Computed values

1. KI, slab model of the (001) surface, thickness ~11 Å, Na replacing the outermost K atoms: optB88-vdW VBM depth below vacuum 5.97 eV
2. LaCuOS [P4/nmm], sulfur-site chlorine, substitution level 1/8: r²SCAN average distance from the dopant site to its 4 nearest neighbors 3.222 Å, volume change per atom 4.197 %
3. TaNb2N3 [Amm2]: PBEsol near-Fermi-level density of states (DOS, window half-width ≈ 0.4 eV) 0.107 states/eV per atom
4. Ga-I, substitutional mercury, substitution level 1/32: PBE near-Fermi-level density of states (DOS, window half-width ≈ 0.4 eV) 0.253 states/eV per atom
5. ordered Sn2.5Ge0.5C2 [I-4]: PET-OMat-S+D3(BJ) (machine-learned potential) bulk modulus B 101 GPa
6. TiNb2MoSi8 [C222], silicon-site bismuth (next to 1 Mo, 2 Nb, 9 Si and 2 Ti), Bi doping level: 12.5%: PBEsol near-Fermi-level density of states (DOS, window half-width ≈ 0.4 eV) 0.405 states/eV per atom
7. (010) ordered Ga0.5Al0.5Sb surface [Pmc21], 7.5 Å slab: r²SCAN electron affinity χ 3.95 eV
8. HfZrSn2S8 [Pm]: LDA (remark: doubtful: it includes the strain energy of another functional's geometry) ΔHf -1.07 eV/atom
9. (100) TaW2Mo2 surface [C2/m], 6.5 Å slab: PBEsol work function Φ 4.39 eV
10. Si2CGe [Pmn21], silicon-site aluminum (3-fold site), Al doping level: 12.5%: PBEsol unit-cell parameter a 3.324 Å, length of lattice vector b 7.184 Å, c 5.007 Å, average distance from the dopant site to its 3 nearest neighbors 2.040 Å, volume change per atom 1.122 %
11. AgCoO2 [R-3m], (11-20) surface, 7.1 Å film: r²SCAN VBM depth below vacuum 4.76 eV
12. (10-10) R8 Ge surface, 9.4 Å film with H-terminated surfaces: PET-MAD-S 1.6 (machine-learned potential) surface formation energy with respect to the bulk and H2 molecules 0.415 J m-2